Simulation summary

Compound	Symmetry	System	Theory	Remark	Total spin moment m_s of the cell [Bohr magnetons]	Maximum local spin moment [Bohr magnetons]
Cd6 S1 Se1 Te4	P3m1	point defect Sb_{Te} (site 3 of 4), 1 in every 12 substituted	optPBE-vdW	doubtful: the moment doesn't fit the electron count, so bands are partly filled on this k-mesh	0.554	0.088